First-principles data

| crystal | symmetry | case | theory | remark | result |
|---|---|---|---|---|---|
| fluorine substituting for oxygen in amorphous InGaZnO$_{4}$ with a low density of 4.75 g/cm³ | - | at an O site originally bonded to Ga at 1.82 Å, In at 2.15 Å, In at 2.16 Å | HSE06 (relaxed in HSE06) | a learned potential made the glass; not checked against measurements; one site in one model; includes a lasting rearrangement of the glass | (+/-) charge transition level below the CBM 0.03 eV |
| bare α-Al2O3(0001) | - | recoil ejection of Al from the surface, kick along the outward normal to the Al atom, which has 6 Al-O bonds to the surface and lies 1.01 Å below the highest atom, 1.37 nm² cell at 0 K, one trajectory after a recoil of 25.2 eV | r²SCAN molecular dynamics | - | outward normal displacement of Al at t = 34.21 fs 3.57 Å; outward normal displacement of Al at t = 40.36 fs 4.02 Å; outward normal displacement of Al at t = 48.51 fs 4.56 Å; outward normal displacement of Al at t = 56.12 fs 5.00 Å; outward normal displacement of Al at t = 66.42 fs 5.53 Å; outward normal displacement of Al at t = 78.17 fs 6.07 Å |
| NiSi(010) (Pnma, b < a and b < c) with 3.5 I atoms per nm² adsorbed on the clean surface | - | reaction 1/2 I2(g) → I(surface), 1.13 nm² cell | RPBE//r²SCAN+rVV10 | not checked against measurements; a rebuilt layer, which a real surface needn't reach; the starting surface has a lower form | integral reaction energy at this coverage, averaged from zero coverage -0.98 eV; ΔE$_{r}$ averaged over the coverage interval starting at 0.9 nm⁻² and ending at this coverage -0.89 eV |
| bare Ru(0001) | - | C atom (in C10H9Ru; bonded to 2 C and Ru, and to Ru of the surface) of reacted RuCp2 (split into C10H9Ru (on Ru) and H (on Ru)), coverage 0.99 per nm² | r²SCAN ΔSCF on r²SCAN+rVV10 geometries | not checked against measurements; other products may be lower | C 1s core-level shift (CLS) referenced to C with one H, 2 C and one Ru as neighbors in the free ruthenocene molecule, with the adsorbate-free substrate's work function added -0.84 eV; initial-state part of the C 1s shift (relative to C bonded to H, 2 C and Ru in gaseous RuCp2, after adding the adsorbate-free surface's work function) 1.85 eV; final-state (screening) part of the C 1s shift (relative to C bonded to H, 2 C and Ru in gaseous RuCp2, after adding the adsorbate-free surface's work function) -2.69 eV |
| clean p(2×2)-reconstructed Si(100) surface with asymmetric dimers | - | band of the antisymmetric deformation of CH3 bonded to N (mixed with the antisymmetric deformation of CH3 bonded to C; scissor of CH2 bonded to C and N; 10 modes per cell) at the reacting site after the step Hf(NEtMe)4 → Hf(NEtMe)3* + NEtMe*, 1.2 nm² cell | rev-vdW-DF2 | the product may have lower forms | intensity-weighted mean harmonic frequency 1417 1/cm |
| substitutional defect Sc_Mo in an unsupported 2H-MoSe$_{2}$ sheet one monolayer thick | - | - | HSE06 | the spin is unsure; such sites, shapes and spins missed their lab check | net spin polarization N_↑ − N_↓ in the 0 charge state 3 μB; net spin polarization N_↑ − N_↓ in the -1 charge state 2 μB |
| Mo | Im-3m | interstitial B, in the lowest form on its migration path | RPBE | the same calculation in PBEsol missed its lab check | defect relaxation volume 10.1 Å^3 |
| tetragonal Al$_{3}$Nb | I4/mmm | random substitution of niobium by aluminum, D022 structure, 3.1 per 100 lattice sites, or 12% of the Nb sites | PBEsol | - | minimum interatomic distance r$_{min}$ for Nb-Nb pairs 3.76 Å; minimum Nb–Al nearest-neighbor distance 2.68 Å; minimum interatomic distance r$_{min}$ for Al-Al pairs 2.67 Å |
| amorphous In-Ga-Zn oxide (In:Ga:Zn = 3:1:2) | - | Zn atom (bonded to 5 O at 1.95 to 2.23 Å), defect-free, quenched sample 7 | r2SCAN | such values missed their lab check; a learned potential made the glass | electric quadrupole interaction constant C_Q(⁶⁷Zn) 25.5 MHz; electric field gradient asymmetry parameter 0.74 |
| gaseous IrO2Br2⁺ | - | singlet, cation of: dibromodioxoiridium | ωB97X-D3(BJ) | - | center–ligand internuclear distance R(Ir–O) 1.660 Å; center–ligand internuclear distance R(Ir–Br) 2.329 Å; bromine–iridium–bromine angle 89 degrees; Br–Ir–O interatomic angle 107 degrees; oxygen–iridium–oxygen angle 131 degrees |
| gas-phase reaction HiPr-amd → CH3CH(CH3)NHC(CH3)N + CH3CHCH3 | - | HiPr-amd: N,N'-diisopropylacetamidine | RPBE//PBE0-D3(BJ) | not checked against measurements | molar reaction enthalpy at 298 K 260.0 kJ/mol |
| 3C-SiC | F-43m | Be on Si's site | r2SCAN | - | N$_{unpaired}$ (q = -1) 1; N$_{unpaired}$ (q = -2) 0.0; m$_{loc}$(Be), q = -1, PAW-sphere projection 0.02 μB |
| reactant complex of the gas-phase protolysis MoH2Cp2 + HCOOH → MoH2(HCOO)Cp + CpH | - | singlet | ωB97X-D3(BJ) | - | H–C distance (bond formed in the reaction) 2.73 Å; Mayer bond index of the H-C bond that the reaction creates 0.00 |
| 2H-WS$_{2}$ | P6$_{3}$/mmc | $\mathrm{Cl_{S}}$ center, 2H polytype, at the measured lattice, charge +1, atom: S with 3 W at 2.40 Å, 3.2 Å from the defect | PBEsol ΔSCF on r²SCAN geometries | such values missed their lab check, which had only other elements | S 2p core-level binding energy shift from the defect-free crystal 0.51 eV |
| CCHCH$_{2}$CC* → CCH$_{2}$CHC* + C* on Ir(111) | - | - | rev-vdW-DF2 | not checked against measurements | ΔE$_{r}$ (each adsorbed species calculated separately) -0.30 eV |
| orthorhombic (oIII, Pca2_1) ZrO$_{2}$ with 1.56% of its oxygen sites left vacant without charge compensation | - | (111) film at 0% biaxial strain, Zr32O63 cell, single domain, axis 1 the long one and 3 along the polarization as counted from fluorite | LDA | not checked against measurements | piezoelectric charge constant d$_{33}$,f of a clamped film, perpendicular to the film plane -1.90 pm/V |